With GGA-PBE, we obtain for Sr2TiZrO6 (space group P4/mmm) (remark: doubtful) an electron effective mass of 0.69 m_e.

With GGA-PBEsol, we obtain for Ag2InScF6 (space group Fm-3m) an average volume per atom of 15.7 Å³ per atom.

Calculations on anatase-type SnO2 (space group I41/amd) (-4.5% biaxial strain in the (100) plane) with GGA-PBEsol yield a low-frequency dielectric constant of 10.0. As measured, unstrained SnO2 (cassiterite, P42/mnm) has a static permittivity of 13 (natural mineral, dielectric-liquid separation method).

Calculations on Zr3NbN4 (space group Pm-3m) with SevenNet-l3i5 (machine-learned potential) yield a compression modulus of 252 GPa.